First-principles data

- gas-phase reaction Ru(EtCp)(dmpd) + Si(OH)(NH2)3 → Ru(OSi(NH2)3)(dmpd) + EtCpH, second reactant: a molecular model of a silanol on nitride; surface modeled: silicon nitride; EtCpH: 1-ethylcyclopentadiene, dmpd: 2,4-dimethylpentadienyl: r²SCAN-D4//ωB97X-D3(BJ) (remark: not checked against measurements; the saddle lies below the separated products; another of the model's groups binds in the highest saddle, which may lie too low; part of the path wasn't followed, so the barrier may be higher) activation enthalpy at 298 K relative to the separated reactants on the singlet surface 99.6 kJ/mol
- zirconium monosilicide (ZrSi) [Cmcm], native Si interstitial (Si_i): r²SCAN + transition-state theory with r²SCAN vibrations (remark: this method missed its lab check on diffusion in compounds) log10(D_defect,a / cm² s⁻¹) at 300 °C -15.1
- Si2CN4 [Aea2], In on Si's site: r²SCAN with HSE06 band edges (remark: the carriers may be the host's own; a charge may not be stable; a further charge may be stable; this method missed its lab check) lowest charge state that is stable -3 e
- bilayer ZrSe2 stacked AbC AcB with one layer rotated in plane by 180°, ε_xx = ε_yy = +4%, atomic planes listed from the bottom, A/B/C for anions and a/b/c for cations: rev-vdW-DF2 with spin-orbit coupling (remark: not checked against measurements) absolute Γ-point VBM position (referenced to the vacuum above) -5.846 eV, proportion of the valence-band-edge state localised in layer 1 from the bottom 67 %, proportion of the valence-band-edge state localised in layer 2 from the bottom 33 %, CB edge position (M point) vs. top vacuum level -5.229 eV, layer-resolved CBM weight (layer 1, numbered bottom to top) 16 %, layer-resolved CBM weight (layer 2, numbered bottom to top) 84 %
- wurtzite-structure GaN containing 25 at.% magnesium and 25 at.% hafnium relative to total cations, zero stress, one Ga24Mg12Hf12N48 special quasirandom structure (SQS): DFT-LDA (remark: not checked against measurements) κ_⊥ (static, perpendicular to c, fixed strain) 10.61, ε_zz (static, z ∥ c) at constant strain 14.44
- amorphous TiO2 with 4.1 OH per nm², tricarbonyl(trimethylenemethane)ruthenium adsorbed on a full inhibitor layer of 3-hexyne (bound by hexyne + H* → C6H11*; 2.7 per nm²), less one molecule per cell,, 1.46 nm² cell: r²SCAN+rVV10 (remark: one patch of a glass that a learned potential made) shortest H–Ti distance between the molecule and the surface (H in the molecule, Ti in the surface) 3.23 Å, Ru height of the precursor above the pristine layer's top heavy atom 0.1 Å, total Bader charge of the adsorbed molecule -0.01 e
- formation of [Hf(C2H5O2)(OH)3(H2O)] from [Hf(OH)4(H2O)2] and C2H6O2 in aqueous solution with release of 2 H2O, ligand, in any protonation state: ethylene glycol: PBE0-D3(BJ)/SMD//B3LYP-D4 with 12 explicit outer waters (remark: not checked against measurements, and ωB97M-V/SMD's mean absolute error on binding constants is 1.8 log units) log K_eq at 25 °C 2.8
- amorphous GaZnO_x (Ga/Zn = 5/1), O atom (bonded to 2 Ga and 1 Zn; to 2 Ga and 2 Zn without the defect; 3.72 Å from the defect) at interstitial H (charge +1; as a hydroxyl; nearest metals Ga at 2.3 Å, Ga at 2.4 Å, Zn at 2.4 Å, Ga at 2.7 Å and Ga at 2.8 Å): r2SCAN meta-GGA (remark: not checked against measurements; a learned potential made the glass; without the cell's charged background, about 0.2 eV higher per unit of positive charge; with the core hole its sign may differ) O 1s BE shift (initial state only) vs. mean O BE of the defect-free film -0.02 eV, initial-state contribution to the O 1s binding energy shift, referenced to the same atom with no defect present -0.50 eV